crystal & symmetry & case & method & result \\
\hline
PuPt$_{2}$ & Fd$\bar{3}$m & neutral plutonium vacancy ($\mathrm{V_{Pu}}$), 24-atom supercell & DFT (PBEsol) & avg. 1NN radial relaxation around the defect (+ outward, − inward) -0.030 Å; largest displacement of a host atom 0.214 Å \\
VZn$_{3}$Ga$_{3}$ & R$\bar{3}$m & neutral vanadium-on-zinc antisite, vs. pure elements, 28 atoms/cell & MACE-MPA-0 (machine-learned potential) & formation energy E$_{f}$ 0.78 eV \\
BaMnN$_{3}$ & - & (100) slab, thickness ≈ 8 Å, indices referred to the ordered cell & hybrid DFT (HSE06) & theoretical E$_{g}$ 0.00 eV \\
Ca$_{2}$MnI$_{6}$ & - & silver substituting for manganese ($\mathrm{Ag_{Mn}}$) in a sheet, substituted fraction x = 1/4 & hybrid DFT (HSE06) & net μ$_{spin}$ per cell 16 μB; largest on-site spin moment 4.725 μB \\